DFT results

Within HSE12, lead mercury zinc telluride (PbHg2ZnTe4) (space group P-4m2) is found to have a calculated smallest direct gap of 1.335 eV.
Br (space group Cmce) (at 4 GPa) was studied in HSE06+D3, where its calculated smallest direct gap equals 2.833 eV and its hole mass (harmonic mean over directions) equals 0.445 m_e.
Within HSE06+D3, HScSeTe (space group Cmc21) is found to have a calculated smallest direct gap of 1.458 eV.
Cd4Zn4Se7Te (space group Pmm2) (+1.5% shear strain between [001] and [100]) was studied in N12-SX, where its calculated smallest direct gap equals 1.629 eV.
Within r2SCAN, InAl3SbAs3 (space group P3m1) is found to have a calculated smallest direct gap of 0.905 eV.
Li5HCl4 (space group I4/mmm) (-1% uniaxial strain along [110]) was studied in HSE06, where its calculated smallest direct gap equals 5.848 eV, its energy relative to the unstrained cell equals 0.221 meV/atom and its uniaxial stress, positive in tension equals -0.455 GPa.
Within r2SCAN, Cd6Mg2S7Se (space group P3m1) is found to have a calculated smallest direct gap of 1.494 eV.
Cs6TaNbSe8 (space group P-43m) (on the lattice of Cs6TaNbPo8) was studied in HSE06, where its calculated smallest direct gap equals 2.904 eV and its median energy of the optical transitions equals 6.081 eV.
Within r²SCAN+rVV10, Ge3Si8Sn9 (space group C2) (+1% uniaxial strain along [001]) (remark: doubtful: the gap is so narrow that the bands may be crossed or inverted) is found to have a calculated smallest direct gap of 0.024 eV.
Ag3P11 (space group Cm) (+2% biaxial strain in the (100) plane, other dimensions held) was studied in HSE06, where its calculated smallest direct gap equals 1.922 eV and its median energy of the optical transitions equals 4.803 eV.
Within B3LYP, zinc tungsten molybdenum nitride (Zn2WMoN4) (space group P-6m2) is found to have a calculated smallest direct gap of 2.712 eV.
Within HSE06, S2SeZn3 (space group P63mc) (at 2 GPa) is found to have a calculated smallest direct gap of 2.898 eV and a median energy of the optical transitions of 7.297 eV.
cadmium lead selenide (CdPb4Se5) (space group I4/mmm) (-1% biaxial strain in the (110) plane) was studied in LDA, where its calculated smallest direct gap equals 0.482 eV.
Li2NaTaSe2S2 (space group Fmm2) was studied in r²SCAN0, where its calculated smallest direct gap equals 4.426 eV.
Bi2Ge2S5 (space group P-3m1) (+2.4% biaxial strain in the (0001) plane) was studied in r²SCANh, where its calculated smallest direct gap equals 1.147 eV and its median energy of the optical transitions equals 3.336 eV.
zirconium molybdenum tungsten oxide (ZrMoWO8) (space group Cm) (-0.75% uniaxial strain along [010]) was studied in HSE06, where its calculated smallest direct gap equals 4.215 eV.